First-principles data

* ordered Sn$_{0.125}$Si$_{0.375}$Ge$_{0.5}$ (space group Cm): DFT-r2SCAN theoretical E$_g$^dir 0.224 eV